Crystal; Symmetry; System; Theory; Remark; Result
L21 InAu2Gd; -; (110) slab, 9.8 Å thick; DFT-PBEsol; -; work function 3.77 eV
Bi2CaO4; Fdd2; -; BEEF-vdW; -; electron effective mass 0.49 m_e
GaAg2PdY4; R-3m; -; r2SCAN+D3(BJ)+SOC; doubtful: it includes the strain energy of another functional's geometry; formation energy -0.58 eV/atom
Cu3P; P6_3cm; antimony-for-phosphorus substitution, 1 of 6 replaced; DFT-PBEsol; -; "lattice constant a 6.956 Å; lattice constant c 7.230 Å; mean distance from the doped site to its 8 nearest neighbours 2.558 Å; change in volume per atom 4.264 %"